Calculated properties

crystal	symmetry	case	theory	remark	surface energy [J m⁻²]
CCoY(101) surface	P42/mmc, no. 131	-	DFT-PBEsol	-	1.91
BeAl2SiN4	Pmn21	(100) surface	DFT (r2SCAN)	-	2.47
Ag3CuSTe(112) surface	I41md, no. 109	-	r²SCAN+rVV10	may be polar	0.39
Li3Mg2Ni2O8Ru(201) surface	Cmm2, no. 35	-	DFT (r2SCAN)	may be polar	1.33
Hf2HgSiTa2(001) surface	F222, no. 22	-	DFT (r2SCAN)	-	2.13
Au3NaSn4(20-21) surface	P63mc, no. 186	-	DFT (r2SCAN)	perhaps lowered by a distortion	0.54
BaCs2Te2(211) surface	Ibam, no. 72	-	r²SCAN+rVV10	-	0.25
CoFe2Pt(104) surface	P4/mmm, no. 123	-	DFT (r2SCAN)	-	2.11
Hg2SiOF6	Fd-3m	(110) surface	DFT (r2SCAN)	may be polar	0.99
CrMoO3(0001) surface	R3c, no. 161	-	r²SCAN+U	-	1.59
HgSe5Zn4(130) surface	I-4, no. 82	-	r²SCAN+rVV10	-	0.61
α-PbO2-type F2Mn(021) surface	-	-	r²SCAN+U	-	0.64
CsRb2AuPb2Sn2	Pmmn	(110) surface	r²SCAN+rVV10	-	0.28
O3Te(311) surface	Fd-3m, no. 227	-	DFT (r2SCAN)	may be polar	1.07
ScFe2Ir4Zn	P4/mmm	(113) surface	DFT (r2SCAN)	-	2.41
Co4Fe3(10-10) surface	R-3, no. 148	-	DFT (r2SCAN)	-	2.74
Li3BP2O8	C2/c	(100) surface	DFT (r2SCAN)	-	0.48
Fe7As17	C2/m	(10-1) surface	DFT (r2SCAN)	-	0.87
Ra2Sb2Te3(01-15) surface	R-3m, no. 166	-	r²SCAN+rVV10	-	0.32
B2N5Ta12(001) surface	Cm, no. 8	-	DFT (r2SCAN)	-	2.83
NbMn2	I4/mmm	(001) surface	r²SCAN+rVV10	-	2.43
InNaO4Sn(021) surface	P21/c, no. 14	-	DFT (r2SCAN)	-	1.27
AlO8RbSe2(0001) surface	P-3, no. 147	-	DFT (r2SCAN)	may be polar	1.20
MnTe2(0001) surface	P-3m1, no. 164	-	r²SCAN+rVV10	-	0.23